Computed values

## BaPtPdAl2 (Cmme), (110) surface, 6.7 Å film
v2-sregTM results
remark: doubtful
electronic density of states near the Fermi level (within about 0.2 eV): 0.490 states/eV per atom